First-principles data

According to PET-MAD-S 1.6 (machine-learned potential), Pb3SnS4 (No. 166) (P = 4 GPa) (remark: without LO-TO splitting) has a highest Γ-point phonon frequency of 264 cm⁻¹.

At the r²SCAN level, MgHg2Zn3Te6 (No. 156) (-1.2% axial strain in the [0001] direction) (remark: without LO-TO splitting) shows a highest Γ-point phonon frequency of 278 cm⁻¹.

According to HSE06, KZn2BO3Cl2 (No. 155) (+0.75% biaxial strain parallel to (0001)) (remark: without LO-TO splitting) has a highest Γ-point phonon frequency of 1272 cm⁻¹.

At the CAM-B3LYP level, BaSr2ZnSi2O8 (P-3m1) (remark: without LO-TO splitting) shows a highest Γ-point phonon frequency of 1027 cm⁻¹.

At the SevenNet-0 (machine-learned potential) level, Si7C (No. 25) (at the lattice parameters of Ge7C) (remark: doubtful: it relaxed to a cell whose proportions differ from the given one's by over 8%; without LO-TO splitting) shows a highest Γ-point phonon frequency of 566 cm⁻¹.

At the PBEsol level, IrSnTe (No. 14) (-4.5% biaxial strain parallel to (001)) (remark: without LO-TO splitting) shows a highest Γ-point phonon frequency of 249 cm⁻¹.

At the PBEsol level, Li2SrS2 (P-3m1) (remark: without LO-TO splitting) shows a highest Γ-point phonon frequency of 391 cm⁻¹.

According to PBEsol, Sc6P3TeSe2 (C2/m) (on the lattice of Sc6As3TeSe2) (remark: without LO-TO splitting) has a highest Γ-point phonon frequency of 349 cm⁻¹.

According to vdW-DF3-opt1, CsMg4PAs2 (No. 123) (+2% biaxial strain parallel to (100)) (remark: without LO-TO splitting) has a highest Γ-point phonon frequency of 314 cm⁻¹.

At the HSE06 level, MoPt2Au (No. 123) (remark: without LO-TO splitting) shows a highest Γ-point phonon frequency of 231 cm⁻¹.

At the PBEsol level, MgMn2Au3 (No. 123) (remark: not the ground state; without LO-TO splitting) shows a highest Γ-point phonon frequency of 249 cm⁻¹.

According to PBEsol, ordered Mg0.6Zn0.4Te (No. 119) (+1.5% axial strain in the [001] direction) (remark: without LO-TO splitting) has a highest Γ-point phonon frequency of 296 cm⁻¹.